Simulation summary

The etch step CF3I(g) → CF3 (on 1 Hf and 1 O) + I (on 1 Hf) (CF3I breaking its C-I bond) on bare amorphous HfO2 (1.19 nm² cell) was studied in ωB97M-V//r2SCAN+rVV10 (remark: not checked against measurements; one patch of a glass that a learned potential made), where its activation energy Ea, referenced to the adsorbed state equals 2.10 eV, its saddle-point energy relative to the separated reactants equals 1.18 eV and its reverse activation energy equals 3.47 eV.

Within r2SCAN+rVV10, layered hexagonal (held flat) Al0.75Sc0.25N with P on 8.33% of the anion sites (stress-free, one quasi-random Al36Sc12P4N44 cell) is found to have a V per cation of 22.62 Å^3 and a c/a axial ratio of 1.282.

Within r2SCAN+rVV10, WCl6 on Ru(0001) with every fcc hollow filled by H (undissociated, 0.99 molecules/nm²) (remark: not checked against measurements) is found to have an adsorption energy (negative if bound) of -0.79 eV.

Within r2SCAN with a full core hole, an O atom (neighbours Ga at 1.80 Å (which has 4 O), In at 2.11 Å (5 O), In at 2.17 Å (5 O); 1.6 Å from the defect) at an O vacancy (charge +2; the missing O was bonded to 2 In, 1 Ga and 1 Zn; nearest metals Zn at 2.0 Å, Ga at 2.4 Å, In at 2.4 Å, In at 2.4 Å and Zn at 3.2 Å) in amorphous InGaZnO_x (In/Ga/Zn molar ratio 2/1/2) (smeared by 1 eV, energy axis anchored to the peak position measured for ZnO) (remark: not checked against measurements; a learned potential made the glass; includes a lasting rearrangement of the glass) is found to have an O K-edge σ_abs at peak 1 of 4 of 1.12 Mb, an O K-edge absorption cross section at the 2nd of 4 peaks of 0.88 Mb, an O K-edge XANES peak cross-section (peak 3 of 4) of 0.49 Mb and an O K-edge XAS peak cross-section (peak 4 of 4) of 0.58 Mb.